DD-r2SCAN gives a Ni_Sn center in cassiterite (SnO2) (net spin 3 μB at charge -1 and 2 μB at charge -2) (remark: the spin is unsure) a mass-weighted displacement ΔQ between charge states -1 and -2 of 1.08 amu^½ Å and a largest single-atom relaxation between charge states -1 and -2 of 0.08 Å.

DD-r2SCAN predicts that the (Au_Si + Na_i) complex in Si (net spin 0 μB at charge 0 and 1 μB at charge -1, in a metastable form at charge 0) (remark: the spin is unsure) has a mass-weighted displacement ΔQ between charge states 0 and -1 of 3.00 amu^½ Å and a largest single-atom relaxation between charge states 0 and -1 of 0.20 Å.

hybrid DFT (HSE06) gives the (Zn_Ga + V_N) complex in GaN (net spin 0 μB at charge +2 and 1 μB at charge +1) (remark: one charge is never the lowest (negative U)) a mass-weighted displacement ΔQ between charge states +2 and +1 of 4.00 amu^½ Å and a largest single-atom relaxation between charge states +2 and +1 of 0.26 Å.

hybrid DFT (HSE06) gives a Pd_In center in InP (net spin 2 μB at charge -1 and 1 μB at charge -2) (remark: the spin is unsure) a mass-weighted displacement ΔQ between charge states -1 and -2 of 2.97 amu^½ Å and a largest single-atom relaxation between charge states -1 and -2 of 0.11 Å.